Calculated properties

- GaSc3N4 (P-6m2): DFT (PBE) density 4.138 g/cm³, mean distance to the nearest neighbour 2.117 Å, lattice constant a 3.667 Å, lattice constant c 8.981 Å, mean distance from the Sc site to its 4 nearest neighbours 2.143 Å